r2SCAN+rVV10 predicts that the reaction Sn-O + NH3 → Sn-NH2 + H-O of one molecule with one Sn-O bond in vitreous ZnSnO3 (at one 2.03 Å bond picked as typical, with the attacked Sn bonded to 6 O, and the leaving O to 1 Zn and 2 Sn at angles of 106° and 128° to the bond, before the molecule comes) (remark: a learned potential made the glass) has an atoms-in-molecules (AIM) charge on the Sn undergoing attack of 2.54 e and a Bader charge of the leaving oxygen of -1.28 e.